We ran r²SCAN+rVV10//rev-vdW-DF2 on the reaction Ir(MeCp)(cod)* → Ir(cyclo[C(CH2)CHCHCHCH])(cod)* + H* on Ir(100) (cod: 1,5-cyclooctadiene) (remark: this method puts whole depositions too far uphill; an adsorbate's ring lies on the surface, and has nearly left its metal) and found that its reaction energy (each species adsorbed separately) is -4.02 eV.

We ran DFT (PBEsol) on a single Pd adatom on monolayer MoSe2 (unreacted with the surface) (remark: the same calculation in r2SCAN+rVV10 missed its lab check) and found that its binding energy against the free atom (positive if bound) is 2.59 eV.